crystal, symmetry, functional, unscreened Drude plasma energy [eV], minimum Drude plasma frequency over polarization directions [eV], lowest plasmon energy [eV], plasmonic figure of merit −ε′/ε″ at 633 nm, solar absorptance of an opaque sample [%], VLT (10 nm film) [%]
YSc3Zn8, P3m1, r²SCAN, 3.12, 2.58, 13.32, 0.41, 38, 33